bismuth grain-boundary diffusion along the CSL Σ5 (210)[001] symmetric tilt boundary in face-centred cubic iridium was studied in PBEsol (remark: the same calculation in r2SCAN missed its lab check), where its diffusion barrier of the Bi_IrV_Ir pair along [001] equals 3.35 eV, its diffusion barrier of the Bi_IrV_Ir pair along [1-20] equals 3.74 eV, its barrier to bismuth migration by an interstitial or interstitialcy mechanism along [001] equals 2.47 eV and its barrier to bismuth migration by an interstitial or interstitialcy mechanism along [1-20] equals 2.61 eV.